[r2SCAN meta-GGA] non-crystalline In-Zn oxide of metal composition In:Zn = 1:2, O atom (bonded to 3 In and 1 Zn; 2.46 Å from the defect) at interstitial H (charge +1; as a hydroxyl; nearest metals Zn at 2.5 Å, In at 2.6 Å, Zn at 2.6 Å, Zn at 2.6 Å and In at 3.0 Å) (remark: such values missed their lab check; a learned potential made the glass; includes a lasting rearrangement of the glass): ¹⁷O quadrupolar coupling constant C_Q = -3.01 MHz, electric-field-gradient (EFG) asymmetry η = 0.22
[HSE06 on r²SCAN geometries] non-crystalline Ga-Zn oxide of metal composition Ga:Zn = 1:1, O atom (bonded to 2 Ga and 2 Zn; 3.82 Å from the defect) at an O vacancy holding one H (charge +1; as H on metal; the missing O was bonded to 2 Ga and 1 Zn; nearest metals Ga at 1.8 Å, Ga at 1.9 Å, Zn at 2.6 Å, Zn at 2.9 Å and Ga at 3.3 Å) (remark: such values missed their lab check; a learned potential made the glass; the sign means little, as η is near 1): ¹⁷O quadrupolar coupling constant C_Q = 2.16 MHz
[HSE06 on r²SCAN geometries] non-crystalline In-Zn oxide of metal composition In:Zn = 1:5, O atom (bonded to 1 In and 3 Zn; 3.39 Å from the defect) at an O vacancy with one H 2.3 Å away (charge -1; as H on metal; the missing O was bonded to 1 In and 4 Zn; the metals nearest to the vacant site are Zn at 1.5 Å, Zn at 1.7 Å, Zn at 2.0 Å, Zn at 2.4 Å and In at 2.4 Å) (remark: such values missed their lab check; a learned potential made the glass; it may ionize in a larger cell; metals trap two of the electrons, and in HSE06 such forms are almost never as stable as charge +1): ¹⁷O quadrupolar coupling constant C_Q = 2.16 MHz
[HSE06 on r²SCAN geometries] non-crystalline Ga-Zn oxide of metal composition Ga:Zn = 2:1, O atom (bonded to 2 Ga and 1 Zn; 3.97 Å from the defect) at interstitial H (charge +1; as a hydroxyl; nearest metals Zn at 2.3 Å, Ga at 2.4 Å, Ga at 2.9 Å, Zn at 3.0 Å and Ga at 3.1 Å) (remark: such values missed their lab check; a learned potential made the glass; includes a lasting rearrangement of the glass): ¹⁷O quadrupolar coupling constant C_Q = 5.80 MHz
[r2SCAN meta-GGA] non-crystalline In-Ga oxide of metal composition In:Ga = 1:5, O atom (bonded to 3 Ga; 2.57 Å from the defect) at an O vacancy holding two H (charge 0; as two H on metals; the missing O was bonded to 3 Ga; nearest metals Ga at 2.0 Å, Ga at 2.1 Å, Ga at 2.5 Å, Ga at 3.4 Å and In at 3.5 Å) (remark: such values missed their lab check; a learned potential made the glass): ¹⁷O quadrupolar coupling constant C_Q = 5.56 MHz, electric-field-gradient (EFG) asymmetry η = 0.27
[HSE06 on r²SCAN geometries] non-crystalline Ga-Zn oxide of metal composition Ga:Zn = 1:5, O atom (bonded to 1 Ga and 2 Zn; 3.54 Å from the defect) at interstitial H (charge -1; as a hydroxyl; nearest metals Zn at 2.5 Å, Zn at 2.5 Å, Zn at 2.6 Å, Zn at 2.6 Å and Zn at 2.9 Å) (remark: such values missed their lab check; a learned potential made the glass; it may ionize in a larger cell; metals trap two of the electrons, and in HSE06 such forms are almost never as stable as charge +1; includes a lasting rearrangement of the glass): ¹⁷O quadrupolar coupling constant C_Q = 5.57 MHz
[r2SCAN meta-GGA] amorphous In-Ga-Zn oxide (In:Ga:Zn = 2:1:2), O atom (bonded to 2 In and 1 Ga; 3.30 Å from the defect) at an O vacancy with one H 2.3 Å away (charge -1; as H on metal; the missing O was bonded to 2 In and 1 Zn; the metals nearest to the vacant site are In at 1.6 Å, In at 1.8 Å, Zn at 2.3 Å, Zn at 2.8 Å and Zn at 3.3 Å) (remark: such values missed their lab check; a learned potential made the glass; metals trap two of the electrons, and in HSE06 such forms are almost never as stable as charge +1): ¹⁷O quadrupolar coupling constant C_Q = 5.46 MHz, electric-field-gradient (EFG) asymmetry η = 0.46
[r2SCAN meta-GGA] amorphous InGaZnO4 with a low mass density of 4.75 g cm⁻³, O atom (bonded to 2 Ga and 1 Zn; 2.79 Å from the defect) at an O vacancy holding two H (charge 0; as two H on metals; the missing O was bonded to 1 In and 3 Zn; nearest metals Zn at 1.8 Å, In at 1.9 Å, Zn at 2.0 Å, Zn at 3.2 Å and Zn at 3.2 Å) (remark: such values missed their lab check; a learned potential made the glass; includes a lasting rearrangement of the glass): ¹⁷O quadrupolar coupling constant C_Q = 5.77 MHz, electric-field-gradient (EFG) asymmetry η = 0.12
[LAK on r²SCAN geometries] amorphous indium gallium zinc oxide with an atomic ratio of In:Ga:Zn = 3:2:1, O atom (bonded to 2 In and 1 Ga; 2.70 Å from the defect) at interstitial H (charge -1; as a hydroxyl; nearest metals In at 2.5 Å, In at 2.6 Å, Ga at 2.6 Å, In at 2.6 Å and In at 2.8 Å) (remark: such values missed their lab check; a learned potential made the glass; it may ionize in a larger cell; metals trap two of the electrons, and in HSE06 such forms are almost never as stable as charge +1): ¹⁷O quadrupolar coupling constant C_Q = 3.22 MHz
[LAK on r²SCAN geometries] amorphous indium gallium zinc oxide with an atomic ratio of In:Ga:Zn = 2:1:3, O atom (bonded to 1 In and 2 Ga; 3.71 Å from the defect) at an O vacancy holding one H (charge +1; as H on metal; the missing O was bonded to 2 In and 1 Ga; nearest metals In at 2.1 Å, In at 2.3 Å, Ga at 2.7 Å, Zn at 3.0 Å and Ga at 3.2 Å) (remark: such values missed their lab check; a learned potential made the glass; includes a lasting rearrangement of the glass): ¹⁷O quadrupolar coupling constant C_Q = 4.59 MHz
[HSE06 on r²SCAN geometries] non-crystalline Ga-Zn oxide of metal composition Ga:Zn = 1:2, O atom (bonded to 1 Ga and 2 Zn; 3.36 Å from the defect) at an O vacancy (charge +2; the missing O was bonded to 1 Ga and 3 Zn; nearest metals Ga at 2.1 Å, Zn at 2.3 Å, Zn at 2.4 Å, Zn at 2.5 Å and Zn at 3.2 Å) (remark: such values missed their lab check; a learned potential made the glass): ¹⁷O quadrupolar coupling constant C_Q = 4.89 MHz
[LAK on r²SCAN geometries] non-crystalline In-Ga oxide of metal composition In:Ga = 2:1, O atom (bonded to 3 In and 1 Ga; 2.79 Å from the defect) at an O vacancy holding one H (charge +1; as H on metal; the missing O was bonded to 2 In and 1 Ga; nearest metals Ga at 1.9 Å, In at 2.1 Å, In at 2.2 Å, In at 3.4 Å and In at 3.6 Å) (remark: such values missed their lab check; a learned potential made the glass): ¹⁷O quadrupolar coupling constant C_Q = -2.80 MHz
[HSE06 on r²SCAN geometries] non-crystalline In-Zn oxide of metal composition In:Zn = 2:1, O atom (bonded to 2 In and 2 Zn; 2.70 Å from the defect) at two interstitial H from a split H2 (charge 0; as one H on metal and a hydroxyl; the metals nearest to either H are Zn at 1.6 Å, Zn at 2.4 Å, In at 2.5 Å, Zn at 2.6 Å and In at 2.7 Å) (remark: such values missed their lab check; a learned potential made the glass): ¹⁷O quadrupolar coupling constant C_Q = 3.42 MHz
[LAK on r²SCAN geometries] non-crystalline In-Ga oxide of metal composition In:Ga = 1:2, O atom (bonded to 1 In and 2 Ga; 3.11 Å from the defect) at an O vacancy (charge 0; the missing O was bonded to 1 In and 2 Ga; nearest metals Ga at 1.5 Å, In at 1.5 Å, Ga at 2.5 Å, Ga at 3.3 Å and In at 3.4 Å) (remark: such values missed their lab check; a learned potential made the glass): ¹⁷O quadrupolar coupling constant C_Q = 5.22 MHz
[HSE06 on r²SCAN geometries] amorphous indium gallium zinc oxide with an atomic ratio of In:Ga:Zn = 1:3:6, O atom (bonded to 1 In, 1 Ga and 1 Zn; 3.90 Å from the defect) at interstitial H (charge +1; as a hydroxyl; nearest metals Zn at 2.2 Å, Zn at 2.4 Å, Ga at 2.4 Å, In at 2.7 Å and Zn at 2.8 Å) (remark: such values missed their lab check; a learned potential made the glass): ¹⁷O quadrupolar coupling constant C_Q = -4.47 MHz
[HSE06 on r²SCAN geometries] non-crystalline In-Ga oxide of metal composition In:Ga = 1:1, O atom (bonded to 1 In and 2 Ga; 3.59 Å from the defect) at an O vacancy (charge +2; the missing O was bonded to 1 In and 2 Ga; nearest metals Ga at 2.2 Å, Ga at 2.3 Å, In at 2.5 Å, Ga at 2.8 Å and Ga at 3.6 Å) (remark: such values missed their lab check; a learned potential made the glass): ¹⁷O quadrupolar coupling constant C_Q = 5.24 MHz
[LAK on r²SCAN geometries] non-crystalline In-Zn oxide of metal composition In:Zn = 5:1, O atom (bonded to 3 In and 1 Zn; to 3 In without the defect; 2.93 Å from the defect) at interstitial H (charge -1; as a hydroxyl; nearest metals In at 2.6 Å, In at 2.6 Å, In at 2.7 Å, Zn at 2.9 Å and In at 2.9 Å) (remark: such values missed their lab check; a learned potential made the glass; it may ionize in a larger cell; metals trap two of the electrons, and in HSE06 such forms are almost never as stable as charge +1; includes a lasting rearrangement of the glass): ¹⁷O quadrupolar coupling constant C_Q = -1.81 MHz
[r2SCAN meta-GGA] amorphous In-Ga-Zn oxide (In:Ga:Zn = 1:3:2), O atom (bonded to 1 In and 3 Zn; 2.80 Å from the defect) at an O vacancy holding two H (charge 0; as two H on metals; the missing O was bonded to 1 Ga and 3 Zn; nearest metals Zn at 1.7 Å, Zn at 2.0 Å, Ga at 2.3 Å, Zn at 2.9 Å and Ga at 3.2 Å) (remark: such values missed their lab check; a learned potential made the glass): ¹⁷O quadrupolar coupling constant C_Q = -3.08 MHz, electric-field-gradient (EFG) asymmetry η = 0.72
[r2SCAN meta-GGA] non-crystalline In-Zn oxide of metal composition In:Zn = 1:1, O atom (bonded to 4 In; 3.73 Å from the defect) at interstitial H (charge -1; as a hydroxyl; nearest metals Zn at 2.6 Å, Zn at 2.6 Å, In at 2.7 Å, In at 2.7 Å and Zn at 3.0 Å) (remark: such values missed their lab check; a learned potential made the glass; it may ionize in a larger cell; metals trap two of the electrons, and in HSE06 such forms are almost never as stable as charge +1; includes a lasting rearrangement of the glass): ¹⁷O quadrupolar coupling constant C_Q = 1.15 MHz, electric-field-gradient (EFG) asymmetry η = 0.67
[LAK on r²SCAN geometries] amorphous In-Ga-Zn oxide (In:Ga:Zn = 1:1:4), O atom (bonded to 1 In and 3 Zn; 3.87 Å from the defect) at interstitial H (charge -1; as a hydroxyl; nearest metals Zn at 2.5 Å, In at 2.6 Å, Zn at 2.9 Å, In at 2.9 Å and Zn at 3.4 Å) (remark: such values missed their lab check; a learned potential made the glass; metals trap two of the electrons, and in HSE06 such forms are almost never as stable as charge +1; includes a lasting rearrangement of the glass): ¹⁷O quadrupolar coupling constant C_Q = -2.94 MHz
[HSE06 on r²SCAN geometries] amorphous Ga2O3, O atom (bonded to 3 Ga; 3.89 Å from the defect) at an O vacancy (charge +2; the missing O was bonded to 3 Ga; nearest metals Ga at 1.9 Å, Ga at 2.4 Å, Ga at 2.7 Å, Ga at 3.0 Å and Ga at 3.2 Å) (remark: such values missed their lab check; a learned potential made the glass): ¹⁷O quadrupolar coupling constant C_Q = 6.28 MHz
[HSE06 on r²SCAN geometries] non-crystalline Ga-Zn oxide of metal composition Ga:Zn = 5:1, O atom (bonded to 3 Ga; 2.34 Å from the defect) at an O vacancy (charge +2; the missing O was bonded to 3 Ga; nearest metals Ga at 2.2 Å, Ga at 2.4 Å, Ga at 2.5 Å, Ga at 2.5 Å and Ga at 2.8 Å) (remark: such values missed their lab check; a learned potential made the glass; includes a lasting rearrangement of the glass): ¹⁷O quadrupolar coupling constant C_Q = 6.69 MHz
[r2SCAN meta-GGA] amorphous In-Ga-Zn oxide (In:Ga:Zn = 1:1:2), O atom (bonded to 1 In, 1 Ga and 1 Zn; 3.04 Å from the defect) at an O vacancy (charge +2; the missing O was bonded to 2 In and 1 Ga; nearest metals In at 2.3 Å, In at 2.3 Å, Ga at 3.2 Å, Ga at 3.3 Å and Ga at 3.3 Å) (remark: such values missed their lab check; a learned potential made the glass; includes a lasting rearrangement of the glass): ¹⁷O quadrupolar coupling constant C_Q = 5.07 MHz, electric-field-gradient (EFG) asymmetry η = 0.46
[HSE06 on r²SCAN geometries] amorphous In-Ga-Zn oxide (In:Ga:Zn = 10:1:1), O atom (bonded to 3 In and 1 Zn; 2.81 Å from the defect) at an O vacancy holding one H (charge +1; as H on metal; the missing O was bonded to 3 In and 1 Ga; nearest metals Ga at 1.8 Å, In at 2.2 Å, In at 2.5 Å, In at 2.8 Å and In at 3.6 Å) (remark: such values missed their lab check; a learned potential made the glass; the structure isn't a minimum in HSE06): ¹⁷O quadrupolar coupling constant C_Q = 1.40 MHz
[LAK on r²SCAN geometries] amorphous In-Ga-Zn oxide (In:Ga:Zn = 1:2:1), O atom (bonded to 1 Ga and 2 Zn; 1.94 Å from the defect) at interstitial H (charge -1; as a hydroxyl; nearest metals Ga at 2.3 Å, Ga at 2.3 Å, Zn at 2.8 Å, Zn at 3.0 Å and In at 3.0 Å) (remark: such values missed their lab check; a learned potential made the glass; metals trap two of the electrons, and in HSE06 such forms are almost never as stable as charge +1; includes a lasting rearrangement of the glass): ¹⁷O quadrupolar coupling constant C_Q = 5.09 MHz
[LAK on r²SCAN geometries] non-crystalline In-Ga oxide of metal composition In:Ga = 3:1, O atom (bonded to 3 In; 3.55 Å from the defect) at an O vacancy holding one H (charge +1; as H on metal; the missing O was bonded to 4 In; nearest metals In at 1.9 Å, In at 2.3 Å, In at 2.6 Å, In at 2.8 Å and In at 3.3 Å) (remark: such values missed their lab check; a learned potential made the glass): ¹⁷O quadrupolar coupling constant C_Q = 6.13 MHz
[LAK on r²SCAN geometries] amorphous In2O3, O atom (bonded to 4 In; 2.90 Å from the defect) at interstitial H (charge +1; as a hydroxyl; nearest metals In at 2.4 Å, In at 2.4 Å, In at 2.5 Å, In at 2.7 Å and In at 3.5 Å) (remark: such values missed their lab check; a learned potential made the glass; the structure isn't a minimum in HSE06): ¹⁷O quadrupolar coupling constant C_Q = -1.13 MHz
[LAK on r²SCAN geometries] amorphous indium gallium zinc oxide with an atomic ratio of In:Ga:Zn = 2:1:1, O atom (bonded to 1 In, 1 Ga and 1 Zn; 3.13 Å from the defect) at interstitial H (charge +1; as a hydroxyl; nearest metals Ga at 2.3 Å, In at 2.6 Å, In at 2.8 Å, Ga at 3.1 Å and In at 3.2 Å) (remark: such values missed their lab check; a learned potential made the glass; includes a lasting rearrangement of the glass): ¹⁷O quadrupolar coupling constant C_Q = 4.63 MHz
[r2SCAN meta-GGA] amorphous In-Ga-Zn oxide (In:Ga:Zn = 2:3:1), O atom (bonded to 1 In, 2 Ga and 1 Zn at 1.85 to 2.33 Å), defect-free, quenched sample 4 (remark: such values missed their lab check; a learned potential made the glass): ¹⁷O quadrupolar coupling constant C_Q = 2.60 MHz, electric-field-gradient (EFG) asymmetry η = 0.54
[LAK on r²SCAN geometries] amorphous indium gallium zinc oxide with an atomic ratio of In:Ga:Zn = 1:4:1, O atom (bonded to 1 In and 2 Ga; to 1 In and 3 Ga without the defect; 2.10 Å from the defect) at an O vacancy holding two H (charge 0; as two H on metals; the missing O was bonded to 1 In, 1 Ga and 2 Zn; nearest metals Zn at 1.9 Å, Zn at 2.0 Å, In at 2.2 Å, Ga at 2.3 Å and Ga at 3.6 Å) (remark: such values missed their lab check; a learned potential made the glass; includes a lasting rearrangement of the glass): ¹⁷O quadrupolar coupling constant C_Q = 5.34 MHz
[HSE06 on r²SCAN geometries] amorphous indium gallium zinc oxide with an atomic ratio of In:Ga:Zn = 4:1:1, O atom (bonded to 1 In and 3 Zn; 3.92 Å from the defect) at interstitial H (charge +1; as a hydroxyl; nearest metals In at 2.7 Å, Zn at 2.7 Å, Zn at 2.8 Å, In at 2.8 Å and In at 2.9 Å) (remark: such values missed their lab check; a learned potential made the glass): ¹⁷O quadrupolar coupling constant C_Q = 3.67 MHz
[r2SCAN meta-GGA] amorphous In-Ga-Zn oxide (In:Ga:Zn = 3:1:1), O atom (bonded to 3 In; 3.56 Å from the defect) at an O vacancy (charge +2; the missing O was bonded to 1 In and 2 Ga; nearest metals Ga at 2.1 Å, Ga at 2.2 Å, In at 2.8 Å, In at 3.4 Å and In at 3.5 Å) (remark: such values missed their lab check; a learned potential made the glass): ¹⁷O quadrupolar coupling constant C_Q = 4.17 MHz, electric-field-gradient (EFG) asymmetry η = 0.46